compound; theory; result
CH3N(C)CH2CHCH2 on the (111) surface of nickel; rev-vdW-DF2; "nearest-neighbour C_ads–Ni_surf distance 1.85 Å; longest carbon-nitrogen bond length in the adsorbate 1.48 Å; longest carbon-carbon bond length in the adsorbate 1.51 Å"
C2H4 adsorbed on δ-Ni2Si(100) (b < a < c setting) with Ni termination; rev-vdW-DF2; "nearest-neighbour C_ads–Ni_surf distance 2.06 Å; length of the C–H bond in the adsorbed state 1.09 Å; C–C bond length in the adsorbate 1.40 Å"
cyclo-C(CCH2)CCHCHCH_ads at the Al/Ni-terminated NiAl(110) surface; rev-vdW-DF2; "nearest-neighbour C_ads–Ni_surf distance 2.05 Å; nearest-neighbour C_ads–Al_surf distance 1.97 Å; longest carbon-carbon bond length in the adsorbate 1.47 Å"